Computed values

| crystal | symmetry | case | method | remark | result |
|---|---|---|---|---|---|
| Ni3Al | Pm-3m | L1₂, (111) plane, [11-2] shear direction, other stresses zero | PBEsol | past the first instability in PBEsol | true (Cauchy) shear stress when sheared by 14% 4.14 GPa; true (Cauchy) shear stress when sheared by 17.5% 4.24 GPa; true (Cauchy) shear stress when sheared by 21% 4.18 GPa; true (Cauchy) shear stress when sheared by 24.5% 3.86 GPa |
| V2AlC | P6_3/mmc | MAX phase, (0001)[2-1-10] shear, other stresses relaxed | r2SCAN | - | true (Cauchy) shear stress when sheared by 15.8% 15.7 GPa; true (Cauchy) shear stress when sheared by 17.5% 13.7 GPa |
| MoS2 | P6_3/mmc | 2H phase, sheared along [-12-10] on (10-10), remaining stresses zero | r2SCAN+rVV10 | past the first instability in r2SCAN+rVV10 | true (Cauchy) shear stress when sheared by 17.5% 10.9 GPa; true (Cauchy) shear stress when sheared by 21% 11.3 GPa; true (Cauchy) shear stress when sheared by 24.5% 10.9 GPa |
| RuSi | Pm-3m | fully relaxed (123)[11-1] shear deformation | r2SCAN | past the first instability in r2SCAN | true (Cauchy) shear stress when sheared by 14% 16.5 GPa; true (Cauchy) shear stress when sheared by 17.5% 18.4 GPa; true (Cauchy) shear stress when sheared by 21% 19.3 GPa; true (Cauchy) shear stress when sheared by 24.5% 19.5 GPa; true (Cauchy) shear stress when sheared by 28% 18.8 GPa |
| InP | P6_3mc | wurtzite phase, under pure shear stress on the (10-10) plane in the [-12-10] direction | PBEsol | - | true (Cauchy) shear stress when sheared by 21% 4.92 GPa; true (Cauchy) shear stress when sheared by 24.5% 5.10 GPa; true (Cauchy) shear stress when sheared by 28% 5.05 GPa; true (Cauchy) shear stress when sheared by 31.5% 4.68 GPa |
| NiSi2 | Fm-3m | CaF2-type, under pure shear stress on (111) along [11-2] | RPBE | - | true (Cauchy) shear stress when sheared by 1.4% 0.41 GPa; true (Cauchy) shear stress when sheared by 3.5% 1.07 GPa; true (Cauchy) shear stress when sheared by 7% 2.25 GPa; true (Cauchy) shear stress when sheared by 10.5% 3.50 GPa; true (Cauchy) shear stress when sheared by 14% 5.13 GPa; true (Cauchy) shear stress when sheared by 17.5% 7.20 GPa |
| CoAl | Pm-3m | fully relaxed (123)[-1-11] shear deformation | r2SCAN | - | true (Cauchy) shear stress when sheared by 21% 13.9 GPa; true (Cauchy) shear stress when sheared by 24.5% 14.3 GPa; true (Cauchy) shear stress when sheared by 28% 14.4 GPa; true (Cauchy) shear stress when sheared by 31.5% 14.2 GPa; true (Cauchy) shear stress when sheared by 35% 13.6 GPa |
| Mo2C | Pbcn | ζ-Fe2N type, a < c < b, (010)[100] shear, other stresses relaxed | r2SCAN | - | true (Cauchy) shear stress when sheared by 1.4% 2.65 GPa; true (Cauchy) shear stress when sheared by 3.5% 6.56 GPa; true (Cauchy) shear stress when sheared by 7% 12.7 GPa; true (Cauchy) shear stress when sheared by 10.5% 18.0 GPa; true (Cauchy) shear stress when sheared by 14% 21.9 GPa |
| Si | Fd-3m | ordered alloy with Te on 1 of 16 Si sites, cell formula Si15Te, SG R3m, charge 0, shear plane (111), shear direction [11-2], other σ_ij = 0 | PBEsol | the structure may change to another form before the highest stress; the cell distorts with no load, and only one orientation of that was followed; a metastable form, as the cell has a lower one with no load | true (Cauchy) shear stress when sheared by 10.9% 2.06 GPa; true (Cauchy) shear stress when sheared by 14.4% 2.56 GPa; true (Cauchy) shear stress when sheared by 17.9% 2.98 GPa; true (Cauchy) shear stress when sheared by 21.4% 3.46 GPa; true (Cauchy) shear stress when sheared by 24.9% 4.01 GPa; true (Cauchy) shear stress when sheared by 28.4% 4.50 GPa |
| PtSi | Pnma | structure type MnP, b < a < c, shear plane (010), shear direction [001], all other σ_ij = 0 | RPBE | in r2SCAN the structure is unstable, or nearly so, even before it's strained | true (Cauchy) shear stress when sheared by 1.4% 1.17 GPa; true (Cauchy) shear stress when sheared by 3.5% 2.89 GPa; true (Cauchy) shear stress when sheared by 7% 5.44 GPa; true (Cauchy) shear stress when sheared by 10.5% 7.41 GPa; true (Cauchy) shear stress when sheared by 14% 8.33 GPa; true (Cauchy) shear stress when sheared by 15.8% 8.39 GPa |
| ZrSi2 | Cmcm | C49, cell axes c < a < b, shear loading in the (010)[001] system with the other stress components held at zero | RPBE | - | true (Cauchy) shear stress when sheared by 19.2% 13.2 GPa; true (Cauchy) shear stress when sheared by 21% 12.1 GPa |
| Al3Sc | Pm-3m | L1₂, (001) plane, [100] shear direction, other stresses zero | RPBE | - | true (Cauchy) shear stress when sheared by 21% 8.28 GPa |